First-principles data

r²SCAN+D3(BJ)-ATM predicts that the (110) surface of BaZrF6 in Cmme (9.5 Å film) has an electron affinity of 1.88 eV.
GGA-PBEsol gives Sc-site Re (Re$_\text{Sc}$) in B1 ScN (12.5% Re-doped) a lattice constant a of 4.413 Å, a mean distance from the doped site to its 6 nearest neighbours of 2.168 Å and a change in volume per atom of -3.538 %.